[PET-MAD-S 1.6 (machine-learned potential)] Ta2MoGa (space group P4/mmm), (110) surface, 4.7 Å film: surface energy = 2.2 J/m²
[SevenNet-l3i5 (machine-learned potential)] Pd₇Ag₂ (space group P3̄1m), (101̄0) slab, 8.3 Å thick film: surface energy = 1.3 J/m²
[r²SCAN+SOC] MoRhPt (space group I4mm), (110) surface, 5.8 Å film: surface energy = 2.8 J/m²
[r²SCAN+rVV10] LaPbSbO₆ (space group P312), (112̄0) slab, 10.9 Å thick film (remark: doubtful: it includes the strain energy of another functional's geometry): surface energy = 1.4 J/m²
[DFT (LDA)] Ti4CoAl3 (space group Cm), (010) surface, 7.5 Å film (remark: doubtful: it includes the strain energy of another functional's geometry): surface energy = 2.2 J/m²
[DFT-HSE06] Li₂Ba₂SbBi (space group P6̄m2), (112̄0) slab, 4.9 Å thick film: surface energy = 0.5 J/m²
[PET-OMat-S (machine-learned potential)] Sc₄NiCu₃ (space group P4/mmm), (1 1 0) slab, 11.2 Å thick film: surface energy = 1.1 J/m²
[MACE-MPA-0 (machine-learned potential)] RuZn₄ (space group I4/m), (1 1 0) slab, 4.4 Å thick film: surface energy = 0.9 J/m²
[DFT-HSE06] VMo₁₁ (space group Immm), (0 0 1) slab, 6.6 Å thick film (remark: doubtful: it includes the strain energy of another functional's geometry): surface energy = 3.3 J/m²
[DFT-HSE06] PdAg₅Sn₂ (space group P3m1), (112̄0) slab, 6.1 Å thick film (remark: doubtful: it includes the strain energy of another functional's geometry): surface energy = 0.6 J/m²
[DFT-PBEsol] Ag₇Cu₃ (space group P4/mmm), (1 1 0) slab, 8.1 Å thick film: surface energy = 1.2 J/m²
[r²SCAN+SOC] CaTaN2 (space group R-3m), (10-10) surface, 4.5 Å film: surface energy = 2.6 J/m²